Q: What does PET-OMat, by classical dynamics give for CoBe4C (cobalt beryllium carbide) in No. 63 (element: Be, temperature: 1200, vacancies: 2)?
A: The log₁₀ D*(Be) (value or upper bound, 1200 K, 2% Be vacancies, uMLIP MD) is -6.35 cm²/s and the activation energy for Be diffusion with 2% Be vacancies from MD with a universal potential is 0.57 eV.